Task: estimate the crystal optics for second-harmonic generation (r2SCAN's bands, shifted to HSE06's gap) result for K3Ta(O2)4 (I-42m).
Answer: short-wavelength phase-matching limit of the SHG output 500 nm, birefringence at 1064 nm 0.016 and walk-off angle ρ for the best phase-matched direction at 1064 nm 0.4 deg

Task: estimate the crystal optics for second-harmonic generation (r2SCAN's bands, shifted to HSE06's gap) result for Cs3Ta(O2)4 (I-42m).
Answer: short-wavelength phase-matching limit of the SHG output 616 nm and birefringence at 1064 nm 0.012